crystal  symmetry  functional  volume [Å3/atom]
Sc2Te2Se  Immm  r²SCAN+rVV10  28